Computed values

At the WC level, Hf2Ti2AuZn (Cm) (remark: doubtful: it includes the strain energy of another functional's geometry) shows an energy of mixing from Hf4AuZn and Ti4AuZn in the C2/m structure of 9.417 meV/atom.